Simulation summary

Formula	Symmetry	Case	Method	Remark	E$_{form}$ [eV]
tetragonal Nb$_5$Se$_4$	I4/m	neutral niobium-site vacancy (12-fold site), Nb-rich limit, 27-atom supercell	optB88-vdW	doubtful: it includes the strain energy of another functional's geometry	1.34